Relaxed structures from a DFT study of Hf on Mo's site in a stack of monoclinic HfO2(010) between Mo(110) electrodes with 5.6 more O per nm²

They can include metastable forms and reference structures, such as a clean host or a free molecule. Learned potentials proposed many of the starting structures, and made any amorphous part.

A periodic cell (Hf57Mo74O124), relaxed in r2SCAN:
255
Lattice="10.59 0 0 -1.6816 10.0883 0 -0.1836 -0.7258 30.254" pbc="T T T"
Mo 5.001 2.454 0.045
Mo 7.889 5.615 0.007
Mo 7.58 0.461 0.1
Mo 7.652 3.058 0.087
Mo -0.183 3.809 0.116
Mo -0.039 6.428 0.068
Mo 8.147 8.323 0.056
Mo 0.223 9.082 0.108
Mo 6.201 1.354 2.14
Mo 3.773 3.405 2.133
Mo 4.022 6.09 2.115
Mo 4.247 8.754 2.119
Mo 7.019 9.461 2.149
Mo 0.797 0.01 2.16
Mo 3.508 0.688 2.169
Mo 8.983 2.065 2.228
Mo 1.049 2.675 2.169
Mo 6.469 4.072 2.239
Mo 9.161 4.742 2.233
Mo 1.323 5.419 2.214
Mo 6.689 6.752 2.199
Mo -1.152 7.387 2.215
Mo 1.553 8.074 2.206
Mo 7.451 0.37 4.382
Mo 10.164 1.016 4.415
Mo 2.292 1.707 4.378
Mo 4.979 2.368 4.379
Mo 7.694 3.053 4.372
Mo -0.161 3.726 4.422
Mo 2.557 4.409 4.367
Mo 5.228 5.069 4.391
Mo 7.964 5.739 4.428
Mo 0.08 6.397 4.414
Mo 2.799 7.102 4.412
Mo 5.514 7.763 4.376
Mo 8.226 8.429 4.414
Mo 0.334 9.09 4.418
Mo 3.061 9.785 4.362
Mo 6.232 1.352 6.514
Mo 1.108 2.726 6.548
Mo 0.803 0.004 6.633
Mo 3.511 0.68 6.628
Mo 8.949 2.022 6.6
Mo 3.771 3.397 6.638
Mo 6.444 4.05 6.574
Mo 9.19 4.713 6.596
Mo 4.03 6.075 6.62
Mo 6.726 6.74 6.598
Mo 1.606 8.1 6.59
Mo 4.304 8.787 6.605
Mo 7.002 9.404 6.62
Mo 1.311 5.405 6.651
Mo -1.136 7.389 6.702
Mo 10.24 1.226 8.649
Mo 5.037 2.292 8.736
Mo 7.631 2.929 8.682
Mo 3.239 9.811 8.741
Mo 7.451 0.406 8.814
Mo 2.292 1.733 8.791
Mo -0.168 3.798 8.835
Mo 2.474 4.281 8.84
Mo 5.327 5.106 8.842
Mo 7.91 5.623 8.753
Mo 0.141 6.332 8.784
Mo 2.808 7.157 8.776
Mo 5.518 7.702 8.812
Mo 8.043 8.39 8.948
Hf 0.349 9.04 9.035
O 9.279 0.087 9.961
O 3.566 5.498 10.075
O 9.453 5.423 10.198
O 1.297 7.417 10.441
O 3.972 8.06 10.407
O -0.208 2.486 10.548
O 2.428 2.917 10.562
O 6.589 5.291 10.585
O 6.733 7.869 10.576
O -1.178 8.224 10.59
O 2.081 0.271 10.694
O 5.029 2.813 10.678
O 7.785 2.959 10.686
O 7.007 0.389 10.923
Hf 8.802 1.428 11.537
Hf 3.662 1.494 11.509
Hf 8.102 6.533 11.507
Hf 2.795 6.555 11.659
Hf 0.966 3.464 11.96
Hf 6.358 3.682 11.97
Hf 5.447 8.771 11.964
Hf 0.18 8.735 12.053
O 2.017 9.752 12.546
O 2.596 4.771 12.581
O 8.842 -0.286 12.7
O 7.991 4.852 12.726
O -1.218 7.364 13.041
O 4.069 7.392 12.996
O -0.431 2.28 13.061
O 2.234 2.251 13.067
O 4.87 2.315 13.105
O 7.531 2.325 13.148
O 6.724 7.343 13.119
O 1.426 7.358 13.128
O 0.072 4.766 13.341
O 5.305 4.826 13.359
O 0.962 -0.269 13.471
O 6.272 -0.295 13.564
Hf 3.644 3.735 14.086
Hf 8.949 3.728 14.108
Hf 8.108 8.738 14.129
Hf 2.85 8.793 14.165
Hf 0.939 1.437 14.611
Hf 6.244 1.467 14.591
Hf 0.119 6.453 14.562
Hf 5.442 6.485 14.559
O 4.478 0.417 15.235
O 3.668 5.454 15.199
O 9.813 0.384 15.256
O 9.011 5.422 15.263
O 2.378 2.835 15.58
O 7.681 2.845 15.627
O 1.56 7.88 15.622
O 6.859 7.885 15.628
O -0.264 2.842 15.695
O 5.011 2.871 15.701
O -1.081 7.865 15.685
O 4.213 7.872 15.678
O 1.051 5.423 16.043
O 6.342 5.43 16.035
O 1.858 0.402 16.094
O 7.141 0.417 16.113
Hf 3.603 1.468 16.736
Hf 8.9 1.451 16.732
Hf 2.783 6.487 16.716
Hf 8.081 6.49 16.728
Hf 1.03 3.701 17.157
Hf 6.327 3.7 17.158
Hf 0.2 8.734 17.157
Hf 5.494 8.748 17.16
O 3.628 -0.293 17.818
O 8.916 -0.295 17.827
O 2.787 4.742 17.804
O 8.068 4.753 17.824
O -0.392 2.307 18.206
O 4.904 2.306 18.209
O -1.227 7.354 18.201
O 4.064 7.356 18.197
O 2.251 2.317 18.276
O 7.548 2.316 18.284
O 1.42 7.348 18.277
O 6.714 7.35 18.276
O 0.986 -0.306 18.67
O 6.278 -0.312 18.681
O 0.136 4.75 18.651
O 5.425 4.753 18.654
Hf 3.689 3.708 19.315
Hf 8.98 3.704 19.311
Hf 2.844 8.743 19.309
Hf 8.143 8.743 19.313
Hf 5.428 6.489 19.748
Hf 0.977 1.431 19.75
Hf 6.277 1.434 19.754
Hf 0.142 6.48 19.757
O 4.532 0.385 20.419
O 9.831 0.389 20.413
O 3.684 5.442 20.404
O 8.985 5.443 20.401
O 2.415 2.818 20.794
O 7.707 2.828 20.784
O 1.569 7.876 20.791
O 6.859 7.882 20.787
O -0.238 2.831 20.865
O 5.056 2.829 20.864
O -1.079 7.872 20.874
O 4.212 7.866 20.891
O 1.052 5.428 21.247
O 6.338 5.44 21.237
O 1.889 0.39 21.261
O 7.187 0.389 21.255
Hf 3.633 1.429 21.907
Hf 8.931 1.444 21.905
Hf 2.787 6.487 21.92
Hf 8.078 6.493 21.899
Hf 1.06 3.67 22.333
Hf 6.346 3.697 22.32
Hf 0.218 8.73 22.341
Hf 5.497 8.736 22.348
O 3.632 -0.295 23.041
O 8.929 -0.291 23.022
O 2.801 4.736 22.996
O 8.09 4.747 22.968
O -0.357 2.279 23.378
O 4.92 2.291 23.372
O 7.569 2.305 23.422
O 1.426 7.342 23.432
O 6.715 7.345 23.438
O -1.218 7.356 23.387
O 4.064 7.352 23.43
O 2.28 2.295 23.481
O 6.257 -0.298 23.825
O 0.159 4.734 23.81
O 5.441 4.733 23.828
O 1.023 -0.305 23.86
Hf 3.697 3.683 24.481
Hf 8.999 3.701 24.454
Hf 2.868 8.769 24.53
Hf 8.181 8.759 24.473
Hf 6.272 1.452 24.911
Hf 0.166 6.441 24.909
Hf 5.456 6.454 24.938
Hf 1.032 1.403 24.992
O 3.73 5.366 25.63
O 9.008 5.43 25.568
O 9.956 0.32 25.693
O 4.612 0.364 25.735
O 7.685 2.873 25.891
O 1.605 7.802 25.92
O 6.937 7.867 25.913
O -0.265 2.817 25.985
O 5.08 2.828 26.01
O 2.384 2.876 26
O -1.017 7.855 26.088
O 4.258 7.776 26.184
O 7.299 0.337 26.263
O 1.03 5.411 26.44
O 6.401 5.475 26.418
O 2.092 0.36 26.473
Hf 8.886 1.516 27.038
Hf 2.791 6.364 27.125
Hf 8.167 6.499 27.125
Hf 3.692 1.663 27.154
Hf 0.309 8.649 27.426
Hf 5.694 8.758 27.372
Hf 6.427 3.736 27.512
Hf 0.884 3.609 27.581
O 8.091 4.824 28.221
O 7.399 2.177 28.32
O 8.717 -0.101 28.386
O -0.442 2.221 28.485
O 2.179 2.329 28.519
O 4.74 3.041 28.506
O 2.167 4.924 28.531
O 6.815 7.376 28.488
O 1.975 7.789 28.452
O -0.875 7.194 28.649
O 3.957 0.46 28.835
O 4.235 6.05 28.824
O 1.12 -0.291 28.931
O 4.51 8.769 29.03
Mo 9.941 0.354 30.073
Mo 2.138 0.989 30.207
Mo 2.201 3.642 30.23
Mo 5.032 4.44 30.169
Mo 2.514 6.318 30.164
Mo 5.42 7.047 30.169
Mo 2.687 8.978 30.189
